We ran optB88-vdW on rhombohedral Mn2NiMoO6 (R3) (remark: doubtful) and found that its net spin moment is 0.67 μB per atom.

We ran r2SCAN+D4 on KRbAg2O4 (Amm2) and found that its electron effective mass m* is 1.24 mₑ.

When tetragonal Ir3InAl2 (P4/mmm) (same cell size and shape as Ni3InAl2) is calculated with DFT (PBEsol), the c-axis resistivity–mean free path product is 22.95 10⁻¹⁶ Ω m².

When triclinic Cs3CuF6 (P-1) (at a pressure of 4 GPa) is calculated with HSE06 hybrid DFT, the wavenumber of the lowest-lying optical phonon at the Brillouin zone centre (negative if imaginary) is 40.01 cm^-1.

When rhombohedral NaScO2 (R-3m) (at a pressure of 12 GPa) is calculated with r2SCAN meta-GGA (remark: without LO-TO splitting), the ω_max(Γ) is 778 cm^-1.

When tetragonal Mo2Al3 (P4/m) is calculated with PET-MAD-S 1.6 (machine-learned potential), the B_0 is 156 GPa.

We ran MVS on tetragonal AlB2As3 (I-4m2) (at a pressure of 5 GPa) and found that its computed E_gap is 1.06 eV.

When monoclinic In2SeS (Cm) is calculated with HSE06+D3(BJ), the computed lowest direct bandgap is 2.173 eV.

When cubic ZrCoNiZn (F-43m) (uniaxial strain ∥ [111]: -0.5%) is calculated with DFT (PBEsol) (remark: without LO-TO splitting), the ω_max(Γ) is 235 cm^-1.

We ran DFT (PBEsol) on Y2CoCuC (P4/mmm) and found that its DOS near E_F (about ±0.2 eV) is 0.384 states/eV per atom, its Voigt–Reuss–Hill shear modulus is 61.30 GPa, its polycrystalline Young's modulus (Hill) is 156.8 GPa, its second-order elastic constant C11 is 235.1 GPa, its second-order elastic constant C12 is 41.59 GPa and its second-order elastic constant C13 is 41.41 GPa.

When Hf2SSe2Te (P3m1) (+1.5% uniaxial strain along [11-20]) is calculated with rVV10, the wavenumber of the lowest-lying optical phonon at the Brillouin zone centre (negative if imaginary) is 20.54 cm^-1.

We ran PET-MAD-S 1.6 (machine-learned potential) on tetragonal BaMgGaSn2 (I-4m2) and found that its V/N is 28.6 Å3/atom.

We ran DFT (PBEsol) on orthorhombic Pb3CdSn2S6 (Amm2) and found that its wavenumber of the lowest-lying optical phonon at the Brillouin zone centre (negative if imaginary) is -81.09 cm^-1.

We ran MACE-MPA-0 (machine-learned potential) on tetragonal Ag2Cu2TiTe4 (I-42m) and found that its V/N is 27.3 Å3/atom.

We ran DFT (PBEsol) on tetragonal W2RhAg (I4/mmm) and found that its mass per unit volume is 15.91 g/cm^3, its mean distance to the closest neighbouring atom is 2.693 angstrom, its lattice parameter a is 3.809 angstrom, its unit-cell parameter c is 8.325 angstrom and its ⟨d⟩ from the Ag site to its 12 NNs is 2.778 angstrom.

We ran DFT (PBEsol) on tetragonal Cs2N3I (P4/mbm) (remark: without LO-TO splitting) and found that its ω_max(Γ) is 2154 cm^-1.

We ran DFT-LDA on tetragonal VPd (P4/mmm) and found that its second-order elastic constant C13 is 169.1 GPa, its second-order elastic constant C33 is 382.9 GPa, its second-order elastic constant C44 is 145.4 GPa, its Poisson's ratio ν_H in the Hill approximation is 0.295, its longitudinal wave speed c_L in a polycrystal is 6.307 km/s and its polycrystalline shear wave velocity is 3.403 km/s.

We ran r2SCAN+SOC on tetragonal CaLa2Zn3 (P4/mmm) and found that its DOS near E_F (about ±0.2 eV) is 0.775 states/eV per atom.

We ran DFT-LDA on tetragonal Rb2Na2SeTe (P4mm) and found that its enthalpy of formation is -1.15 eV per atom.

When rhombohedral strontium nitride bromide (R3m) is calculated with r2SCAN meta-GGA, the computed E_gap is 2.30 eV.

When tetragonal Cs2PoBrCl5 (I4mm) ((100) biaxial strain, ε_∥ = +3%, ε_⊥ = 0) is calculated with HSE06 hybrid DFT, the computed lowest direct bandgap is 4.193 eV.

When tetragonal Y3ScAu4 (P4/mmm) is calculated with DFT-LDA, the computed E_gap is 0.00 eV.

When trigonal HgB2C8N8 (P-3m1) is calculated with HSE06+D3, the computed E_gap is 6.46 eV.

When tetragonal La3ZnIn2 (P4/mmm) is calculated with r2SCAN meta-GGA, the DOS near E_F (about ±0.4 eV) is 0.764 states/eV per atom.